Computed values

Formula & Space group & Case & Theory & Remark & Result \\
\hline
Mg5Pd intermetallic & P31m & neutral Mg-on-Pd antisite defect (MgPd), simulation box of 72 atoms & rMS-RPBEl & - & density of states within about 0.4 eV of the Fermi level 0.361 states/eV per atom \\
TiAl2 intermetallic & C2/m & - & rMS-RPBEl & - & density of states within about 0.4 eV of the Fermi level 0.456 states/eV per atom \\
Nb2CrFe3 intermetallic & P6_3/mmc & - & DFT (r2SCAN) & doubtful & density of states within about 0.4 eV of the Fermi level 0.950 states/eV per atom; spin polarisation near the Fermi level -0.14 %; shear modulus (Hill average) 87.73 GPa; Young's modulus (Hill average) 221.9 GPa; elastic constant C11 283.3 GPa; elastic constant C12 115.3 GPa \\
Y2PtZn5 & P21/m & - & r²SCAN+D3(BJ)-ATM+SOC & - & density of states within about 0.4 eV of the Fermi level 0.465 states/eV per atom \\